Simulation summary

HSE06 ΔSCF on r2SCAN+rVV10 geometries run on clean h-La₂O₃(0001) surface, Cl atom (bonded to 2 La of the surface) of reacted Si2Cl6 (split into Cl4Si2 (on La and O) and 2 × Cl (on La)), adsorbate coverage of 0.83 per nm² (remark: not checked against measurements; other products may be lower; a little less sure, as it converged slowly) finished: Cl 2p3/2 core-level shift (CLS) from the line of Cl bound to Si in gas-phase Si₂Cl₆ = -4.28 eV
HSE06 ΔSCF on r2SCAN+rVV10 geometries run on (1̄11)-oriented monoclinic HfO₂ after surface hydroxylation (2.3 × 10¹⁴ terminal and 2.3 × 10¹⁴ bridging OH groups/cm²), Cl atom (in AlClHO; bonded to Al) of the adsorbed product of the step O-AlMeCl* + H2O → O-AlCl(OH)* + CH4 (earlier: AlMe2Cl monomer binds at O-H and loses Me as CH4), adsorbate coverage of 0.76 per nm² (remark: not checked against measurements; the product may have lower forms) finished: Cl 2p3/2 core-electron binding-energy shift relative to molecular dimethylaluminium chloride in the gas phase, Cl bound to Al = -0.85 eV